Simulation summary

We ran r2SCAN on Mg on Hf's site next to Ti on Hf's site in HfZrO4 (Pc) (polar orthorhombic phase, Hf and Zr in alternate (001) planes, charge 0) and found that its O Bader charge (one atom, 1.0 Å from the defect center) is -1.31 e, its O Bader charge (one atom, 2.0 Å from the defect center) is -0.74 e, its O Bader charge (one atom, 2.3 Å from the defect center) is -1.28 e, its Bader charge on a single O atom at 2.7 Å from the defect centre, the lower of 2 distinct values there is -1.39 e, its Bader charge on a single O atom at 2.7 Å from the defect centre, the higher of 2 distinct values there is -1.30 e and its O Bader charge (one atom, 2.8 Å from the defect center) is -1.30 e.

When S on O's site in monoclinic HfO2 (P21/c) (charge +4, on the O site with 3 Hf at 2.04 to 2.14 Å, atom: O with 1 S at 1.63 Å and 3 Hf at 2.21 to 2.40 Å, 1.6 Å from the defect) is calculated with r2SCAN (remark: metastable, as the same atoms form a lower defect), the ground-state Bader charge of O is -1.26 e and the change in O Bader charge relative to the perfect crystal is 0.03 e.

When a surface O atom (bonded to H and 2 Al, and to Al of the adsorbate; donating 2 H bonds to O; 0.1 Å above the adsorbate-free surface's top heavy atom) beside the adsorbed product of the step O-AlEt2* + O3 → O-AlEt(CH2CH2-OOOH)* (earlier: AlEt3 monomer binds at O-H and loses Et as C2H6) on hydroxylated α-Al2O3(0001) (15.3 bridging OH/nm²) (coverage 0.73 per nm²) is calculated with r²SCAN on r²SCAN+rVV10 geometries (remark: the product may have lower forms), the Bader charge on O in the ground state is -1.55 e and the net Bader charge of the core-ionized oxygen atom, core-hole charge included is -0.96 e.

When the H_i-Zr_La complex in hexagonal La2O3 (charge +2, on the O site with 4 La at 2.37 to 2.45 Å, atom: O with 1 H at 0.99 Å, 5 La at 2.54 to 2.96 Å and 2 O at 2.64 to 2.88 Å, 1.0 Å from the defect) is calculated with r2SCAN, the ground-state Bader charge of O is -1.43 e and the change in O Bader charge relative to the perfect crystal is 0.01 e.

We ran r²SCAN on r²SCAN+rVV10 geometries on a surface O atom (bonded to H and Zr, and to Si of the adsorbate; 0.9 Å above the adsorbate-free surface's top heavy atom) beside intact adsorbed SiCl4 on hydroxylated monoclinic ZrO2(-111), with 4.5 bridging OH per nm² (coverage 0.75 per nm²) (remark: partly dissociated, with a bond stretched by over 18%; a bond of the surface opens) and found that its Bader charge on O in the ground state is -1.42 e and its net Bader charge of the core-ionized oxygen atom, core-hole charge included is -0.93 e.

We ran r²SCAN on r²SCAN+rVV10 geometries on a surface O atom (bonded to Si, and to Sb of the adsorbate; 0.4 Å below the adsorbate-free surface's top heavy atom) beside the adsorbed product of the step O-Sb(NMe2)2* + H2S → O-Sb(NMe2)(SH)* + HNMe2 (earlier: Sb(NMe2)3 binds at O-H and loses NMe2 as HNMe2) on silanol-terminated SiO2 (α-cristobalite, (101) face) with 4.9 single ≡Si–OH sites per nm² (coverage 0.61 per nm²) (remark: the product may have lower forms) and found that its Bader charge on O in the ground state is -1.47 e.